DFT results

mBEEF predicts that cesium potassium selenide (CsKSe) in P4$_{2}$/mmc, tetragonal has a hole effective mass (harmonic mean over directions) of 2.241 mₑ.
DFT (LDA) predicts that InGaMo2O8 in P-3m1 (remark: doubtful) has a hole effective mass (harmonic mean over directions) of 1.975 mₑ.
DFT-r2SCAN gives pyrochlore Lu2Zr2O7 in Fd-3m a hole effective mass (harmonic mean over directions) of 1.244 mₑ.
WC gives Ba$_{4}$Te$_{3}$O in Pm$\bar{3}$m, cubic a hole effective mass (harmonic mean over directions) of 1.188 mₑ.
r2SCAN-L gives Y₂TiMoO₈ in I4̄, tetragonal a hole effective mass (harmonic mean over directions) of 2.674 mₑ.
r2SCAN+D3(BJ)-ATM gives ZrGe$_{2}$O$_{6}$ in P$\bar{3}$1m, trigonal a hole effective mass (harmonic mean over directions) of 1.911 mₑ.
optPBE-vdW predicts that Cd$_{3}$Zn$_{2}$Se$_{4}$Te in Imm2, orthorhombic (remark: doubtful: the gap is so narrow that the bands may be inverted) has a hole effective mass (harmonic mean over directions) of 0.536 mₑ.
WC gives K3AuSeS in R3c a hole effective mass (harmonic mean over directions) of 2.753 mₑ.